Relaxed structures from a DFT study of Si on B's site at the B core of the 30° Shockley partial in BAs (F-43m)

They can include metastable forms and reference structures, such as a clean host or a free molecule. Learned potentials proposed many of the starting structures, and made any amorphous part.

The defect in the dipole's cell (As288B287Si, charge +1), relaxed in r2SCAN:
576
Lattice="18.0959 -16.6167 0.8433 17.1672 16.6167 -0.6945 0 0 13.5337" pbc="T T T"
As 10.543 7.95 -0.268
B 12.515 8.638 -0.17
B 24.267 8.638 -0.211
B 14.567 3.084 -0.057
As 14.5 5.147 -0.114
As 20.409 5.165 -0.093
B 16.456 5.815 -0.092
B 22.345 5.868 -0.138
As 16.266 7.869 -0.107
As 22.332 7.928 -0.147
Si 18.417 8.622 -0.102
As 12.537 10.723 -0.148
As 18.425 10.901 -0.071
B 14.514 11.406 -0.085
B 20.416 11.424 -0.095
As 18.509 2.407 -0.02
B 20.446 3.098 -0.047
As 14.567 13.482 -0.017
As 20.421 13.488 -0.04
B 16.541 14.179 0.008
As 16.663 -0.356 0.088
B 12.797 0.325 0.077
B 18.593 0.336 0.067
B 22.656 -2.411 0.223
As 10.904 -0.391 0.152
B 10.94 -2.473 0.256
As 24.708 -5.854 0.379
B 9.055 -5.302 0.402
As 9.054 -3.282 0.397
As 26.686 -3.017 0.421
As 7.094 -5.936 0.499
B 26.68 -5.13 0.47
B 5.191 -2.456 0.609
As 5.231 -0.359 0.743
B 28.706 -2.372 0.774
B 3.344 0.357 0.828
As 34.772 -0.344 0.971
B 32.856 0.359 1.018
As 3.546 2.44 1.008
B 5.552 3.114 1.083
As 28.855 -0.294 1.155
As 5.593 5.193 1.157
B 29.115 3.186 1.296
As 29.141 5.234 1.324
B 7.578 5.856 1.319
B 25.257 5.911 1.444
B 9.56 8.663 1.39
As 9.645 2.363 1.499
As 27.183 2.522 1.487
As 11.555 5.166 1.496
As 23.328 5.188 1.543
As 25.248 7.958 1.452
As 21.439 2.412 1.647
B 11.604 3.087 1.564
B 23.363 3.122 1.583
As 17.464 5.163 1.618
B 19.43 5.809 1.621
B 13.52 5.86 1.561
As 13.479 7.942 1.555
B 15.434 8.635 1.615
B 21.393 8.625 1.577
As 15.481 10.715 1.61
As 21.348 10.69 1.584
As 8.095 -0.563 1.748
B 21.534 0.342 1.728
As 15.572 2.404 1.662
B 17.518 3.093 1.66
B 17.436 11.437 1.662
As 17.488 13.503 1.704
B 19.459 14.173 1.683
B 17.75 -13.469 1.845
As 13.747 -0.365 1.804
As 19.601 -0.353 1.761
As 25.399 -0.296 1.752
B 9.905 0.312 1.81
B 15.678 0.336 1.771
As 19.492 7.86 1.752
As 15.792 -14.167 1.855
As 17.797 -11.398 1.907
B 19.76 -10.71 1.924
As 19.778 -8.636 1.949
B 15.867 -7.943 1.946
As 15.851 -5.877 1.934
B 17.797 -5.185 1.922
As 17.753 -3.116 1.873
B 13.839 -2.435 1.887
B 19.697 -2.424 1.87
B 13.915 -10.696 1.959
As 13.922 -8.635 1.977
B 21.742 -7.949 1.992
As 21.737 -5.871 1.973
B 11.948 -5.211 1.991
B 23.699 -5.174 2.035
As 11.915 -3.144 1.951
As 23.667 -3.095 1.965
B 25.619 -2.359 2.021
As 25.69 -8.66 2.139
B 10.029 -7.98 2.078
As 10.019 -5.931 2.086
B 8.073 -2.569 2.081
As 27.673 -5.853 2.207
B 6.126 -5.251 2.215
B 27.168 0.569 2.173
As 6.134 -3.197 2.253
B 29.659 -5.19 2.377
B 6.349 0.321 2.413
As 29.703 -3.11 2.45
B 31.707 -2.435 2.528
As 2.385 -0.35 2.505
B 0.465 0.356 2.553
As 31.904 -0.349 2.696
B 30.027 0.352 2.776
As 6.554 2.389 2.768
As 30.082 2.455 2.928
B 28.171 5.922 3.037
B 8.576 3.029 3.094
B 26.21 3.285 3.14
As 8.574 5.138 3.057
As 26.212 5.288 3.133
As 10.539 7.951 3.121
B 10.549 5.853 3.152
B 22.352 5.866 3.248
B 12.506 8.64 3.228
B 24.289 8.628 3.18
As 12.534 10.726 3.241
As 12.617 2.399 3.306
As 24.329 2.454 3.279
B 14.571 3.098 3.329
B 20.457 3.084 3.344
As 20.418 5.144 3.31
As 14.518 5.171 3.272
B 16.477 5.858 3.297
As 16.457 7.93 3.286
As 22.355 7.932 3.254
B 18.412 8.63 3.332
As 18.431 10.706 3.315
B 14.512 11.406 3.308
B 20.386 11.392 3.292
As 20.419 13.465 3.342
B 18.614 0.336 3.446
B 24.362 0.365 3.391
As 18.516 2.405 3.365
As 14.56 13.483 3.376
B 16.531 14.188 3.409
As 18.701 -14.17 3.526
As 16.681 -0.356 3.468
As 22.478 -0.342 3.459
B 12.741 0.331 3.482
B 14.848 -13.46 3.575
B 20.678 -13.473 3.55
As 14.881 -11.393 3.629
As 20.732 -11.401 3.617
B 16.831 -10.704 3.61
As 16.843 -8.634 3.633
B 18.796 -7.946 3.637
As 18.784 -5.875 3.624
B 14.87 -5.19 3.626
B 20.738 -5.186 3.645
As 14.828 -3.123 3.58
As 20.694 -3.115 3.588
B 10.929 -2.459 3.644
B 16.763 -2.426 3.553
B 22.641 -2.411 3.61
As 10.809 -0.394 3.557
B 22.708 -10.722 3.679
As 11.009 -8.651 3.746
As 22.73 -8.638 3.7
B 12.947 -7.95 3.681
As 12.933 -5.889 3.671
B 24.703 -7.952 3.796
As 24.711 -5.855 3.761
B 9.033 -5.237 3.792
As 9.018 -3.171 3.791
As 26.701 -3.032 3.798
As 7.096 -5.931 3.885
B 26.686 -5.137 3.851
B 5.208 -2.474 3.99
B 27.23 0.565 3.998
B 28.734 -2.39 4.136
As 5.342 -0.387 4.101
B 3.415 0.347 4.184
As 28.988 -0.317 4.416
As 34.746 -0.341 4.386
B 32.825 0.359 4.433
As 3.559 2.433 4.383
B 5.557 3.108 4.455
As 5.596 5.189 4.535
B 29.135 3.194 4.646
As 27.216 2.513 4.718
As 29.148 5.238 4.697
B 7.58 5.854 4.701
B 9.556 8.663 4.777
As 9.62 2.355 4.889
B 11.594 3.081 4.95
As 11.554 5.163 4.88
As 23.327 5.189 4.936
B 13.522 5.861 4.942
B 25.256 5.913 4.857
As 13.507 7.941 4.924
As 25.254 7.96 4.859
B 21.348 8.62 4.944
As 25.526 -0.282 5.012
As 15.578 2.409 5.042
As 21.437 2.407 5.043
B 17.521 3.099 5.041
B 23.358 3.123 4.975
As 17.47 5.169 4.995
B 19.417 5.856 4.985
As 19.4 7.928 4.996
B 15.475 8.63 4.969
As 15.493 10.706 4.991
As 21.343 10.682 4.965
B 17.456 11.398 5.012
B 15.689 0.338 5.14
B 21.516 0.338 5.139
As 17.502 13.474 5.069
B 19.463 14.167 5.058
As 15.784 -14.167 5.247
B 17.745 -13.469 5.235
As 13.765 -0.362 5.168
As 19.59 -0.354 5.164
B 9.797 0.301 5.247
As 17.795 -11.398 5.293
B 13.919 -10.693 5.338
B 19.758 -10.708 5.309
As 19.778 -8.633 5.333
B 15.868 -7.942 5.33
As 15.851 -5.876 5.319
B 17.796 -5.186 5.307
As 11.919 -3.145 5.327
As 17.751 -3.117 5.259
As 23.68 -3.084 5.342
B 13.843 -2.433 5.264
B 19.694 -2.425 5.257
As 13.924 -8.633 5.36
B 21.743 -7.946 5.376
As 21.74 -5.867 5.356
B 11.951 -5.211 5.369
B 23.706 -5.168 5.416
B 25.644 -2.346 5.384
As 25.688 -8.661 5.523
B 10.034 -7.981 5.454
As 10.022 -5.933 5.45
B 8.045 -2.562 5.548
As 27.67 -5.852 5.594
B 6.117 -5.258 5.603
As 6.118 -3.208 5.652
B 29.653 -5.184 5.767
As 29.69 -3.099 5.846
B 31.686 -2.428 5.92
As 8.035 -0.558 5.912
As 2.414 -0.356 5.864
B 6.233 0.337 5.852
B 0.498 0.358 5.918
As 31.805 -0.337 6.111
B 29.856 0.386 6.199
As 6.528 2.399 6.162
As 30.033 2.467 6.319
As 8.57 5.14 6.443
B 28.179 5.91 6.418
B 8.566 3.034 6.481
B 26.273 3.114 6.511
As 26.248 5.197 6.509
B 10.549 5.853 6.534
As 10.547 7.95 6.499
B 22.34 5.872 6.629
As 22.328 7.934 6.62
B 12.523 8.638 6.598
B 24.267 8.638 6.556
As 12.542 10.722 6.619
B 24.514 0.376 6.739
As 12.628 2.401 6.684
As 18.51 2.407 6.747
As 24.353 2.435 6.654
B 14.577 3.103 6.709
B 20.446 3.1 6.72
As 14.524 5.175 6.653
As 20.403 5.168 6.674
B 16.48 5.863 6.675
As 16.46 7.935 6.662
B 18.415 8.628 6.667
As 18.425 10.7 6.691
B 14.519 11.402 6.682
B 20.378 11.386 6.672
As 14.569 13.478 6.75
As 20.403 13.458 6.727
As 22.562 -0.346 6.819
B 12.8 0.332 6.844
B 18.593 0.336 6.834
B 16.545 14.173 6.775
As 18.713 -14.17 6.905
B 20.686 -13.475 6.928
B 16.758 -2.426 6.937
As 10.906 -0.387 6.919
As 16.663 -0.356 6.854
B 14.825 -13.467 6.963
As 14.873 -11.396 7.014
As 20.735 -11.402 6.997
B 16.826 -10.706 6.994
As 16.842 -8.635 7.017
B 18.796 -7.945 7.021
As 18.786 -5.874 7.007
B 14.866 -5.19 7.01
B 20.742 -5.183 7.028
As 14.823 -3.122 6.964
As 20.702 -3.111 6.969
B 10.941 -2.471 7.023
B 22.656 -2.413 6.99
B 22.711 -10.725 7.06
As 11.008 -8.651 7.129
As 22.73 -8.64 7.082
B 12.947 -7.952 7.065
As 12.928 -5.89 7.056
As 24.708 -5.854 7.145
B 24.701 -7.951 7.179
B 9.056 -5.301 7.169
B 26.679 -5.129 7.237
As 9.055 -3.281 7.164
As 26.685 -3.017 7.187
As 7.095 -5.936 7.266
B 5.177 -2.472 7.375
B 28.705 -2.372 7.54
As 5.226 -0.369 7.509
B 3.344 0.355 7.595
As 34.773 -0.349 7.739
B 32.857 0.358 7.785
As 3.546 2.439 7.774
B 5.551 3.114 7.849
As 28.853 -0.293 7.921
As 5.592 5.192 7.923
B 29.116 3.186 8.063
As 29.142 5.234 8.091
B 7.577 5.856 8.085
B 25.258 5.91 8.209
As 25.254 7.958 8.213
B 9.558 8.663 8.153
As 9.647 2.365 8.265
As 27.183 2.522 8.254
B 11.607 3.09 8.33
B 23.364 3.121 8.348
As 11.56 5.169 8.26
As 23.329 5.187 8.304
B 13.525 5.865 8.322
As 13.508 7.944 8.304
As 19.4 7.928 8.328
B 15.475 8.632 8.345
B 21.349 8.622 8.32
As 21.346 10.685 8.34
As 15.574 2.408 8.427
As 21.441 2.406 8.407
B 17.519 3.098 8.425
As 17.469 5.168 8.374
B 19.417 5.856 8.361
As 15.49 10.709 8.374
B 17.453 11.4 8.39
B 19.456 14.167 8.444
As 8.095 -0.563 8.514
As 19.601 -0.354 8.527
As 25.399 -0.296 8.519
B 15.678 0.338 8.537
B 21.535 0.338 8.493
As 17.497 13.475 8.453
As 15.792 -14.168 8.622
B 17.75 -13.468 8.612
As 17.753 -3.116 8.64
B 19.697 -2.424 8.636
As 13.748 -0.363 8.57
B 9.905 0.313 8.576
As 17.797 -11.398 8.674
B 13.916 -10.696 8.726
B 19.76 -10.71 8.691
As 13.923 -8.635 8.744
As 19.778 -8.635 8.716
B 15.867 -7.944 8.713
As 15.851 -5.877 8.701
As 21.736 -5.871 8.74
B 17.797 -5.186 8.689
As 11.916 -3.144 8.717
As 23.667 -3.095 8.732
B 13.84 -2.434 8.653
B 10.033 -7.98 8.843
B 21.741 -7.949 8.759
B 11.948 -5.21 8.758
B 23.699 -5.174 8.802
B 8.071 -2.569 8.846
B 25.619 -2.359 8.788
As 25.689 -8.66 8.904
As 10.02 -5.931 8.852
B 27.168 0.569 8.941
As 27.673 -5.853 8.973
B 6.122 -5.252 8.98
As 6.132 -3.2 9.017
B 29.659 -5.189 9.141
As 29.702 -3.109 9.215
B 6.347 0.319 9.177
B 31.705 -2.435 9.291
As 2.384 -0.355 9.269
B 0.467 0.358 9.315
As 31.903 -0.35 9.461
B 30.026 0.352 9.542
As 6.554 2.387 9.534
As 30.082 2.455 9.695
As 8.574 5.138 9.823
B 28.171 5.923 9.803
B 8.576 3.029 9.859
B 26.21 3.285 9.906
As 26.212 5.288 9.899
B 10.548 5.853 9.915
As 10.539 7.952 9.878
B 24.289 8.627 9.93
As 24.329 2.454 10.045
As 20.417 5.144 10.037
As 14.518 5.171 10.034
B 22.352 5.866 10.008
As 16.456 7.93 10.036
As 22.355 7.931 9.983
B 12.506 8.64 9.971
B 18.413 8.63 10.001
As 12.535 10.727 10.003
B 20.386 11.391 10.049
As 12.617 2.399 10.071
As 18.516 2.405 10.126
B 14.571 3.098 10.094
B 20.457 3.084 10.094
B 16.476 5.858 10.054
As 18.432 10.705 10.065
B 14.513 11.406 10.065
As 14.559 13.484 10.138
As 20.419 13.465 10.105
As 16.681 -0.356 10.233
As 22.478 -0.342 10.225
B 12.741 0.331 10.248
B 18.614 0.335 10.212
B 24.362 0.365 10.158
B 16.53 14.189 10.152
As 18.703 -14.169 10.292
B 14.849 -13.46 10.341
B 20.679 -13.473 10.316
As 14.828 -3.123 10.346
B 16.763 -2.426 10.319
As 10.809 -0.394 10.323
As 14.881 -11.393 10.396
As 20.732 -11.401 10.384
B 16.831 -10.704 10.377
B 22.708 -10.721 10.445
As 16.843 -8.634 10.4
B 12.948 -7.95 10.448
B 18.796 -7.945 10.404
As 12.933 -5.889 10.438
As 18.784 -5.875 10.391
B 14.87 -5.19 10.393
B 20.738 -5.186 10.412
As 20.694 -3.115 10.355
B 10.928 -2.459 10.41
B 22.642 -2.411 10.377
As 11.009 -8.651 10.512
As 22.73 -8.638 10.467
As 24.711 -5.855 10.528
B 24.704 -7.951 10.562
As 7.096 -5.932 10.647
B 9.033 -5.237 10.557
B 26.686 -5.137 10.617
As 9.018 -3.171 10.556
As 26.701 -3.031 10.565
B 5.208 -2.474 10.755
B 27.229 0.565 10.765
B 28.734 -2.39 10.902
As 5.342 -0.387 10.867
B 3.415 0.348 10.948
As 34.746 -0.34 11.143
As 3.56 2.434 11.149
As 28.987 -0.317 11.183
B 32.824 0.36 11.198
B 5.558 3.108 11.221
As 5.597 5.19 11.301
B 29.135 3.194 11.413
As 27.215 2.514 11.485
As 29.148 5.239 11.464
B 7.58 5.855 11.467
B 9.559 8.664 11.54
As 11.549 5.161 11.644
B 25.255 5.914 11.623
As 19.494 7.861 11.571
As 25.248 7.96 11.62
As 9.619 2.354 11.655
B 11.591 3.078 11.715
B 23.357 3.124 11.741
As 23.326 5.19 11.698
B 19.43 5.811 11.726
B 13.516 5.856 11.703
As 13.477 7.939 11.672
B 15.432 8.633 11.697
B 21.396 8.623 11.684
As 21.346 10.688 11.72
B 17.44 11.433 11.744
As 25.525 -0.281 11.779
As 15.575 2.405 11.807
As 21.435 2.412 11.803
B 17.521 3.094 11.807
As 17.465 5.163 11.751
As 15.483 10.712 11.755
As 17.493 13.501 11.818
B 19.466 14.172 11.82
As 13.764 -0.364 11.934
As 19.59 -0.354 11.93
B 15.688 0.335 11.906
B 21.515 0.342 11.904
As 15.784 -14.167 12.013
B 17.745 -13.469 12.001
As 17.751 -3.116 12.025
B 13.843 -2.435 12.03
B 19.694 -2.424 12.024
B 9.797 0.3 12.014
As 17.795 -11.397 12.059
B 13.919 -10.693 12.105
B 19.758 -10.708 12.076
As 13.923 -8.633 12.127
As 19.778 -8.633 12.1
B 15.867 -7.942 12.097
B 21.744 -7.946 12.142
As 15.851 -5.876 12.086
As 21.74 -5.867 12.123
B 11.95 -5.211 12.136
B 17.796 -5.185 12.074
As 11.918 -3.145 12.093
As 23.68 -3.083 12.109
B 10.03 -7.981 12.219
As 10.021 -5.934 12.216
B 23.706 -5.167 12.183
B 25.645 -2.346 12.151
As 25.69 -8.661 12.288
B 8.047 -2.561 12.313
As 27.67 -5.851 12.36
B 6.121 -5.256 12.368
As 6.12 -3.205 12.416
B 29.653 -5.184 12.531
As 29.69 -3.099 12.612
As 2.416 -0.351 12.628
B 6.235 0.34 12.617
B 31.688 -2.428 12.684
As 8.035 -0.557 12.678
B 0.497 0.357 12.681
As 31.806 -0.336 12.877
As 6.529 2.401 12.928
B 29.856 0.386 12.965
As 30.032 2.467 13.085
B 8.566 3.035 13.247
As 8.57 5.14 13.209
B 28.177 5.91 13.185
B 26.271 3.115 13.278
As 26.246 5.198 13.276
B 10.548 5.852 13.301
As 24.351 2.437 13.421
B 24.513 0.377 13.506
As 12.62 2.391 13.451
As 22.56 -0.342 13.586
As 18.712 -14.17 13.671
B 14.825 -13.466 13.73
B 20.686 -13.475 13.694
As 14.822 -3.122 13.731
As 20.701 -3.11 13.736
B 16.758 -2.426 13.704
As 14.872 -11.396 13.781
As 20.736 -11.402 13.764
B 16.826 -10.706 13.761
B 22.711 -10.725 13.827
As 16.842 -8.635 13.784
As 22.732 -8.64 13.849
B 12.944 -7.952 13.831
B 18.796 -7.945 13.788
As 12.927 -5.89 13.822
As 18.786 -5.873 13.774
B 14.866 -5.19 13.777
B 20.742 -5.183 13.795
As 11.003 -8.651 13.896
B 24.704 -7.951 13.946
